Crystal; Case; Functional; Remark; Core-level Hf 4f7/2 binding-energy shift (relative to the substrate's own line) [eV]
(1̄11)-oriented monoclinic HfO₂ after surface hydroxylation (2.3 × 10¹⁴ terminal and 2.3 × 10¹⁴ bridging OH groups/cm²); "surface Hf atom (bonded to 6 O, and to O of the adsorbate; 1.6 Å below the adsorbate-free surface's top heavy atom) beside the adsorbed product of the step O-H* + O-Ga(OH)2* → (O)2Ga(OH)* + H2O (earlier: GaMe3 binds at O-H and loses Me as CH4, then H2O replaces the grafted group's Me with OH, releasing CH4 (twice)), coverage = 0.76/nm2"; HSE06 ΔSCF on r2SCAN+rVV10 geometries; "its lab check passed, but had no case like this; the product may have lower forms; less sure for a transition metal in a compound"; 0.31